| crystal | case | theory | remark | initial-state O 1s core-level shift (CLS) from the mean O binding energy in the defect-free film [eV] | O 1s binding energy shift in the initial-state approximation, relative to the same atom without the defect [eV] |
|---|---|---|---|---|---|
| amorphous InGaZnO₄ quenched at 270 K/ps | O atom (bonded to 2 In, 1 Ga and 1 Zn; 2.82 Å from the defect) at interstitial H (charge -1; as H on metal; nearest metals Zn at 1.6 Å, In at 2.1 Å, Ga at 2.3 Å, Ga at 2.9 Å and Ga at 3.0 Å) | DFT-r2SCAN | not checked against measurements; a learned potential made the glass; usually not the lowest form at this charge; without the cell's charged background, about 0.2 eV higher per unit of positive charge; with the core hole its sign may differ | 0.19 | -0.20 |